First-principles data

GGA-PBEsol gives Sr2PbAl3Ge3H3 (space group No. 146) (remark: doubtful: the gap is so narrow that the bands may be inverted) an electron effective mass of 0.25 m0.

LAK gives a nanosheet of PbBi2Te4 an electron effective mass of 0.12 m0.